{"formula": "MnPt", "sg": "P4/mmm", "xc": "DFT-r2SCAN", "Drude plasma energy ħΩ_p [eV]": 2.62, "Fermi-surface rms average of vF [×10⁵ m/s]": 6.81, "bulk resistivity × electron mean free path [×10⁻¹⁶ Ω m²]": 51.3, "smallest intraband plasma frequency [eV]": 2.60, "ωp,max [eV]": 2.63, "best-axis ρλ [×10⁻¹⁶ Ω m²]": 51.2}
{"formula": "rhombohedral AgBiTe2 (silver bismuth telluride)", "sg": "#166", "xc": "r2SCAN+rVV10", "Drude plasma energy ħΩ_p [eV]": 0.39, "Fermi-surface rms average of vF [×10⁵ m/s]": 2.86, "smallest intraband plasma frequency [eV]": 0.38, "ωp,max [eV]": 0.41, "best-axis ρλ [×10⁻¹⁶ Ω m²]": 913}
{"formula": "rhombohedral YCoNi2", "sg": "#166", "xc": "DFT-r2SCAN", "Drude plasma energy ħΩ_p [eV]": 2.77, "Fermi-surface rms average of vF [×10⁵ m/s]": 2.12, "bulk resistivity × electron mean free path [×10⁻¹⁶ Ω m²]": 17.3, "smallest intraband plasma frequency [eV]": 2.70, "ωp,max [eV]": 2.90, "best-axis ρλ [×10⁻¹⁶ Ω m²]": 16.9}
{"formula": "orthorhombic Hf4PtZn3", "sg": "#25", "xc": "DFT-r2SCAN", "Drude plasma energy ħΩ_p [eV]": 3.32, "Fermi-surface rms average of vF [×10⁵ m/s]": 3.42, "bulk resistivity × electron mean free path [×10⁻¹⁶ Ω m²]": 16.2, "smallest intraband plasma frequency [eV]": 1.86, "ωp,max [eV]": 4.15, "best-axis ρλ [×10⁻¹⁶ Ω m²]": 11.3}
{"formula": "rhombohedral CuAu12Al6", "sg": "#148", "xc": "DFT-r2SCAN", "Drude plasma energy ħΩ_p [eV]": 4.60, "Fermi-surface rms average of vF [×10⁵ m/s]": 6.12, "bulk resistivity × electron mean free path [×10⁻¹⁶ Ω m²]": 15.5, "smallest intraband plasma frequency [eV]": 4.52, "ωp,max [eV]": 4.75, "best-axis ρλ [×10⁻¹⁶ Ω m²]": 14.9}
{"formula": "monoclinic Sc6GaP2S3", "sg": "#12", "xc": "DFT-r2SCAN", "Drude plasma energy ħΩ_p [eV]": 3.29, "Fermi-surface rms average of vF [×10⁵ m/s]": 5.28, "bulk resistivity × electron mean free path [×10⁻¹⁶ Ω m²]": 24.9, "smallest intraband plasma frequency [eV]": 3.04, "ωp,max [eV]": 3.47, "best-axis ρλ [×10⁻¹⁶ Ω m²]": 22.2}
{"formula": "orthorhombic EuZrSe3", "sg": "#62", "xc": "DFT-r2SCAN", "Drude plasma energy ħΩ_p [eV]": 0.59, "Fermi-surface rms average of vF [×10⁵ m/s]": 0.95, "bulk resistivity × electron mean free path [×10⁻¹⁶ Ω m²]": 254, "smallest intraband plasma frequency [eV]": 0.18, "ωp,max [eV]": 0.84, "best-axis ρλ [×10⁻¹⁶ Ω m²]": 142}
{"formula": "orthorhombic ZrFe2GeC", "sg": "#63", "xc": "DFT-r2SCAN", "Drude plasma energy ħΩ_p [eV]": 1.99, "Fermi-surface rms average of vF [×10⁵ m/s]": 2.68, "bulk resistivity × electron mean free path [×10⁻¹⁶ Ω m²]": 35.0, "smallest intraband plasma frequency [eV]": 1.87, "ωp,max [eV]": 2.11, "best-axis ρλ [×10⁻¹⁶ Ω m²]": 30.3}